DFT results

Y3CuSiSe7 (P6_3) / DFT (r2SCAN) / formation enthalpy: -1.53 eV per atom
Pb4As3 (R-3m) / the bands' velocities (r²SCAN, with PBEsol's spin-orbit correction) / r2SCAN plasma frequency: 3.73 eV